DFT results

Ag₂CdSSe₃Si in Cm was studied in ensemble Monte Carlo (on r2SCAN's valleys corrected by HSE06) (remark: with imaginary phonons left out), where its relative decrease in electron velocity between the peak-velocity field and twice that field equals 29 %, its electron peak velocity v_peak equals 1.664 10⁷ cm/s, its field strength at which the electron drift velocity rises to 90% of its maximum equals 25 kV/cm, its electron drift mobility in the field direction from Monte Carlo simulation equals 700 cm²/(V s), its electron peak-velocity field equals 34 kV/cm and its ensemble-averaged electron energy at a field strength of 100 kV/cm equals 0.810 eV.
F₇PbTa in P2₁/m was studied in r2SCAN0, where its calculated Eg^dir equals 8.11 eV, its ρ equals 7.18 g/cm3 and its energy relative to competing phases equals -100 meV/atom.
Dy₃Ge₃Pd₂ in Cmcm was studied in r²SCAN, where its K0 equals 101 GPa.
CrB-type PtZr was studied in r²SCAN, where its magnetic moment per atom equals 0.00 μB per atom.
Fe₇Pt in Im3̄m was studied in r²SCAN, where its formation energy equals -0.12 eV/atom.
chalcopyrite P₂SnZn was studied in r2SCAN+rVV10, where its κL along the highest-κ direction at room temperature (r2SCAN, BTE) equals 41.11 W/m·K.
Fe₂Ga₃ in P3̄m1 was studied in r2SCAN, with independent particles, where its 365 nm k value of the film equals 2.61 and its film n at 365 nm equals 2.60.
Within r²SCAN, bcc Cr is found to have a formation energy of 0.00 eV/atom.
As measured, MgCu2 (Fd-3m) has a shear modulus of 36 GPa (Voigt average from measured stiffnesses). MgCu2 in P63/mmc was studied in r²SCAN, where its shear modulus of elasticity equals 40 GPa and its Young's modulus equals 107 GPa.
Within r²SCAN, Hf4AlC2 in Cmcm is found to have a minimum over directions of the r2SCAN phonon-limited resistivity ρ at room temperature of 20.32 μΩ·cm.
Within r²SCAN, MnTe₇Y₄ in Cm is found to have a ρ of 5.77 g/cm3, an energy relative to competing phases of 70 meV/atom and a cohesive energy of 4.41 eV/atom.
Within r2SCAN+U, Mg4VO5 in I4/m is found to have a phonon mean free path at 50% cumulative lattice thermal conductivity at room temperature (BTE, r2SCAN+U) of 71.1 nm and a Γ_4ph/Γ_total of heat-carrying phonons (r²SCAN+U, T = 300 K) of 6.22 %.